{"compound": "Ta4Mn5CoAl2", "space_group": "C2/m", "system": "(112) surface", "method": "r²SCAN", "surface energy [J/m²]": 2.6}
{"compound": "(131) orthorhombic Co8NiGe surface", "space_group": "Cmmm", "method": "r²SCAN", "electron work function [eV]": 4.7}
{"compound": "hexagonal VMo4N6", "space_group": "P6322", "method": "r²SCAN", "E_form [eV atom⁻¹]": -0.7}
{"compound": "tetragonal Li2Ni5MnO8", "space_group": "P4122", "method": "r²SCAN+U", "maximum magnetic moment on an individual atom [Bohr magnetons]": 2.74, "net magnetization [T]": 0.00, "energy advantage of parallel spin alignment over the best alternative arrangement [meV per magnetic atom]": -61}
{"compound": "(213) tetragonal VMn4B3 surface", "space_group": "I4/mcm", "method": "r²SCAN", "surface energy [J/m²]": 2.7}
{"compound": "NiIr2O5", "space_group": "Pnnm", "method": "r²SCAN+U", "atomic volume [Å3/atom]": 10}
{"compound": "monoclinic B2CO", "space_group": "Pm", "method": "r²SCAN", "magnetization M [Bohr magnetons per atom]": 0.0}
{"compound": "tetragonal NaBaTaReO6", "space_group": "P42/mmc", "method": "HSE06", "atomic volume [Å3/atom]": 13}
{"compound": "triclinic LaPd2VO6", "space_group": "P-1", "method": "PET-MAD, harmonic, on a structure that the potential relaxed and DFT didn't", "lowest zone-center optical phonon frequency (MLIP, imaginary shown as negative) [cm-1]": 15, "highest Γ-point phonon frequency without LO-TO splitting (machine-learning potential) [cm-1]": 839, "lowest phonon frequency at cell-doubling wavevectors from a machine-learning potential (negative if imaginary) [cm-1]": 9, "imaginary soft-mode frequency from an ML potential (most negative value, 0 if none) [cm-1]": 0, "MLIP maximum phonon frequency [cm-1]": 856, "average phonon frequency from a machine-learning interatomic potential [cm-1]": 345}
{"compound": "orthorhombic FeRuGe", "space_group": "Pnma", "method": "r²SCAN", "maximum magnetic moment on an individual atom [Bohr magnetons]": 2.98, "net magnetization [T]": 0.94, "modulus of the electron spin polarization P(EF) [%]": 8, "energy advantage of parallel spin alignment over the best alternative arrangement [meV per magnetic atom]": 52}
{"compound": "rhombohedral Pd2C", "space_group": "R-3m", "method": "r²SCAN", "E_form [eV atom⁻¹]": 0.2}
{"compound": "orpiment (diarsenic trisulfide)", "experiment": "formation enthalpy = -85.8 kJ/mol (α, orpiment, 298.15 K)", "method": "r²SCAN+rVV10", "E_form [eV atom⁻¹]": -0.2}
{"compound": "monoclinic ScVAsSe2", "space_group": "P2/m", "method": "r²SCAN+rVV10", "atomic volume [Å3/atom]": 21}
{"compound": "monoclinic LaYTiO5", "space_group": "P21/c", "method": "r²SCAN", "magnetization M [Bohr magnetons per atom]": 0.0}
{"compound": "FeCoCu2Be3", "space_group": "I4mm", "method": "r²SCAN", "elastic shear modulus [GPa]": 102, "E-modulus [GPa]": 254}
{"compound": "tetragonal Cr2Si", "space_group": "I4/mmm", "method": "r²SCAN", "E_form [eV atom⁻¹]": -0.1}
{"compound": "BiCu4O4", "space_group": "P1", "method": "r²SCAN+rVV10", "crystallographic density Dx [g cm⁻³]": 7.28, "energy above the convex hull of competing phases [meV per atom]": 67, "cohesive energy per atom [eV atom⁻¹]": 4.15}
{"compound": "monoclinic Ni3TiTe5", "space_group": "Pm", "method": "r²SCAN+rVV10", "E_form [eV atom⁻¹]": -0.4}
{"compound": "Zn7Be5Si6O24", "space_group": "P1", "method": "HSE06", "theoretical energy gap [eV]": 5.7}
{"compound": "cubic Th4CoC3", "space_group": "Pm-3m", "method": "r²SCAN", "magnetization M [Bohr magnetons per atom]": 0.0}
{"compound": "triclinic RbIn3Al4Se8", "space_group": "P1", "method": "r²SCAN+rVV10", "K0 [GPa]": 23}
{"compound": "tetragonal HfTe", "space_group": "I41md", "method": "the RPA on formation and cohesion (on r²SCAN's orbitals)", "RPA energy of formation ΔEf [eV atom⁻¹]": -0.73, "cohesive energy E_coh from ACFDT-RPA [eV atom⁻¹]": 5.02}
{"compound": "LuScRuAu", "space_group": "P4/nmm", "method": "PBEsol", "crystallographic density Dx [g cm⁻³]": 11.69, "energy above the convex hull of competing phases [meV per atom]": 16, "N(EF) [per eV per atom]": 0.50}
{"compound": "Ta4Ge", "space_group": "P2", "method": "r²SCAN", "magnetization M [Bohr magnetons per atom]": 0.0}